{"compound": "pair of neutral Pd and Pt atoms in vacuum", "system": "lowest electronic state found, relative to the separated-atom limit", "method": "scalar-relativistic MP2", "remark": "not checked against measurements; lacks spin-orbit coupling, which matters here", "interaction energy at a separation of 1.8 Å [eV]": 3.580, "interaction energy at a separation of 2 Å [eV]": -0.489, "interaction energy at a separation of 2.2 Å [eV]": -1.448}